Simulation summary

Al on Si's site next to a vacancy of C in 4H-SiC [P63mc] (4H polytype, charge -2, spin 1/2, on the hexagonal site of Si and the quasi-cubic site of C, about Cs symmetry) was studied in PBEsol on HSE06 geometries, where its total aluminum spin population equals 0.09 electrons, its total carbon spin population equals 0.32 electrons and its total silicon spin population equals 0.59 electrons. Within r2SCAN+rVV10, BaSnO3 with the perovskite structure ((110) film at 0% biaxial strain, space group Pm-3m, pseudocubic axes a ≤ b) (remark: this method missed its lab check; r2SCAN+rVV10 missed a lab check of how strain shifts anatase's soft mode) is found to have a soft phonon frequency for polarization along a of 135 cm⁻¹, a wavenumber of the soft transverse optical phonon polarised along b of 135 cm⁻¹, a soft-mode frequency ωs in the c direction of 135 cm⁻¹, a fraction of the a-axis ionic permittivity due to the soft mode of 0.12, a soft-mode share of the b-axis lattice permittivity of 0.20 and a fractional soft-mode contribution to ε_ion along c of 0.33. amorphous indium gallium zinc oxide (In:Ga:Zn = 1:3:6 in atomic ratio) with interstitial oxygen (at a site where it rests at charge 0 as a peroxide ion, with O bonded to Ga at 1.92 Å, Zn at 2.13 Å, Zn at 2.19 Å, and O bonded to Zn at 2.08 Å, Ga at 2.08 Å) was studied in HSE (remark: a learned potential made the glass; not checked against measurements, and a related check on crystals missed; a single hole may be bound too weakly; one site in one model; includes a lasting rearrangement of the glass; a lower form of another sort isn't counted), where its transition level ε(2−/1−) measured down from the CBM equals 1.81 eV and its transition level ε(2−/1−) measured from the VBM equals 0.77 eV. CCHCHCC* dissociation into CHCHCC* and C* on the Al/Ir-terminated IrAl(110) surface was studied in RPBE//rev-vdW-DF2 (remark: not checked against measurements), where its reaction energy E_rxn, non-interacting separate adsorbates equals 1.12 eV.